{"compound": "amorphous InGaZnO4", "system": "Zn atom (bonded to 4 O; 3.73 Å from the defect) at an O vacancy holding one H (charge -1; as H on metal; the missing O was bonded to 2 Ga and 2 Zn; nearest metals Zn at 2.0 Å, Ga at 2.0 Å, Zn at 2.0 Å, Ga at 2.4 Å and Zn at 3.3 Å)", "method": "r²SCAN", "remark": "such values missed their lab check; a learned potential made the glass; metals trap two of the electrons, and in HSE06 such forms are almost never as stable as charge +1", "quadrupole coupling C_Q of ⁶⁷Zn [MHz]": -17.9, "field-gradient asymmetry η": 0.65}